Calculated properties

Within LAK, monoclinic ordered Hf0.5Zr0.5O3 (Pm, No. 6) (remark: doubtful: it includes the strain energy of another functional's geometry) is found to have an E_f of -2.7 eV atom⁻¹.

tetragonal Cs2GeClBr5 (I4mm, No. 107) was studied in PET-OMat-S (machine-learned potential), where its lowest zone-centre optic mode frequency (negative when imaginary) equals 26.29 cm^-1.

tetragonal RuTa (P4/mmm, No. 123) (-1% biaxial strain parallel to (100)) was studied in TPSS, where its density of states N(E) averaged over approximately E_F ± 0.2 eV equals 0.996 states/eV per atom, its mean Fermi velocity ⟨v_F⟩ equals 4.820 10⁵ m/s, its E_strain equals 3.869 meV atom⁻¹ and its average in-plane stress (tensile positive) equals -3.687 GPa.

Within r2SCAN meta-GGA, tetragonal SnHf3Ba4O12 (P4/mmm, No. 123) is found to have an electron effective mass m* of 0.59 m_e.